First-principles data

- Cs2RbIr3S6 in Cm, monoclinic: r²SCAN0 (remark: doubtful: it includes the strain energy of another functional's geometry) mixing energy relative to CsIrS2 and RbIrS2 in the R3m structure 3.686 meV per atom